{"compound": "Ag2MgSe4Ti", "space_group": "I-4", "method": "TPSSh", "calculated bandgap [eV]": 1.77}
{"compound": "CsLiSe", "space_group": "P4/nmm", "method": "PET-OMAD-S (machine-learned potential)", "G_Hill [GPa]": 13.79, "aggregate Young's modulus Y (VRH) [GPa]": 33.77, "elastic tensor component C11 [GPa]": 39.43, "elastic tensor component C12 [GPa]": 12.18, "elastic tensor component C13 [GPa]": 13.70, "elastic tensor component C33 [GPa]": 27.70}
{"compound": "L12 Co3V", "method": "LDA", "electronic DOS in a window of about ±0.2 eV centered on the Fermi energy [states/eV per atom]": 0.857, "mean magnitude of the group velocity on the Fermi surface [10⁵ m/s]": 2.867}
{"compound": "PbS", "space_group": "P4/nmm", "method": "evGW0@r²SCAN", "calculated bandgap [eV]": 1.07, "experimental value": "PbS (cubic, Fm-3m): band gap 0.41 eV (298 K)"}
{"compound": "Ca2PdNiZn", "space_group": "Imm2", "system": "at 5 GPa", "method": "HSE12", "electronic DOS in a window of about ±0.2 eV centered on the Fermi energy [states/eV per atom]": 0.312}
{"compound": "CdCl6Ge2", "space_group": "C2/m", "method": "rVV10", "remark": "doubtful", "m_h* (harmonic average over directions) [m₀]": 1.750}
{"compound": "MoNi", "space_group": "Pmma", "system": "fixed MoRh cell", "method": "r2SCAN", "electronic DOS in a window of about ±0.2 eV centered on the Fermi energy [states/eV per atom]": 0.973}
{"compound": "Mg3Y2Sc", "space_group": "P4/mmm", "method": "r2SCAN", "formation energy from the elements [eV/atom]": -0.10}
{"compound": "KNaSb2Zn2", "space_group": "P-3m1", "method": "MS2", "calculated bandgap [eV]": 0.73}
{"compound": "In4Si3GeO14", "space_group": "P1", "method": "HSE06", "formation energy from the elements [eV/atom]": -2.18}
{"compound": "scheelite-type silver perrhenate", "method": "PBEsol", "G_Hill [GPa]": 10.48, "aggregate Young's modulus Y (VRH) [GPa]": 29.34, "elastic tensor component C11 [GPa]": 67.04, "elastic tensor component C12 [GPa]": 28.72, "elastic tensor component C13 [GPa]": 45.51}
{"compound": "CNTaZr", "space_group": "Pmm2", "method": "HSE06", "electronic DOS in a window of about ±0.2 eV centered on the Fermi energy [states/eV per atom]": 0.173}
{"compound": "CaZnP", "space_group": "C2/m", "method": "PBEsol", "lowest optical phonon frequency at Γ (imaginary shown as negative) [cm^-1]": 125.0}
{"compound": "rock-salt NbC", "space_group": "Fm-3m", "system": "+1.8% shear strain between [110] and [001]", "method": "BLYP", "calculated bandgap [eV]": 0.00, "experimental value": "unstrained NbC (NaCl type, Fm-3m): band gap 0 eV (a metal, no gap)"}
{"compound": "CrNbO6Sr2", "space_group": "C2/m", "system": "at p = 6 GPa", "method": "HSE12", "remark": "not the ground state", "max. atomic spin moment m_s [Bohr magnetons]": 2.544}
{"compound": "Sr2AgAs", "space_group": "R-3m", "method": "PBEsol", "mean atomic volume [Å^3/atom]": 32.6}